Computed values

Crystal & Symmetry & System & Theory & Result \\
\hline
zinc-blende magnesium selenide & #216 & F_{Se}, at the allowed chemical potentials that minimize its formation energy & r²SCAN+rVV10 with HSE06 band edges & energy of formation for net charge +1 with the electron chemical potential at the VBM -0.82 eV \\
hafnium disulfide & #166 & Zr_{Hf}, at the allowed chemical potentials that minimize its formation energy & r²SCAN+rVV10 with HSE06 band edges & energy of formation for net charge 0 with the electron chemical potential at the VBM 0.11 eV \\